Calculated properties

a free-standing (100) film of 6 cation layers cut from β (C2/m) Ga2O3, indexed on a 12.2 × 3.0 × 5.8 Å cell, 2×1 cell, bare, doped with 2 Mg for Ga and 1 O vacancy per 35 Å² cell, dopants in the second cation layer by r2SCAN+rVV10 (remark: not checked against measurements) -> mean effective coordination number of Mg 4.4, mean bond length of Mg 1.990 Å, mean Bader charge of Mg 1.67 e, shortest distance from Mg to Mg 2.93 Å, shortest distance from Mg to O vacancy 2.07 Å, mean change in the bond vectors far from the dopants 0.01 Å
M-phase (P21/c) ZrO2 (-111) film with 6 layers of metal ions and vacuum on both sides, clean surfaces, 1 Mg substituting for Zr and 1 O vacancy per 44 Å² cell, dopants in the surface cation layer by r2SCAN+rVV10 (remark: not checked against measurements) -> mean effective coordination number of Mg 3.9, mean bond length of Mg 2.030 Å, mean Bader charge of Mg 1.70 e, shortest distance from Mg to O vacancy 2.39 Å, mean change in the bond vectors far from the dopants 0.01 Å